Computed values

* a-InGaZnO4 cooled at a rate of 270 × 10¹² K/s, O atom (bonded to 2 In and 1 Zn; to 3 In and 1 Zn without the defect; 2.70 Å from the defect) at an O vacancy holding one H (charge -1; as H on metal; the missing O was bonded to 2 In, 1 Ga and 1 Zn; nearest metals Zn at 1.8 Å, In at 1.8 Å, Ga at 1.9 Å, In at 2.7 Å and Ga at 3.3 Å): HSE06 on r2SCAN geometries (remark: such values missed their lab check; a learned potential made the glass; it may ionize in a larger cell; metals trap two of the electrons, and in HSE06 such forms are almost never as stable as charge +1; includes a lasting rearrangement of the glass; the sign means little, as η is near 1) NQCC C_Q for ¹⁷O 4.58 MHz